LAK ΔSCF on r2SCAN geometries predicts that a Ga atom (neighbours O at 1.82, 1.83, 1.84 and 1.88 Å; nearest metal Ga at 2.88 Å) in low-density a-InGaZnO$_{4}$ (ρ = 4.75 g/cm³) (defect-free, quenched sample 1) (remark: not checked against measurements; a learned potential made the glass) has a Ga 2p BE shift vs. mean Ga BE of the defect-free film of -0.31 eV.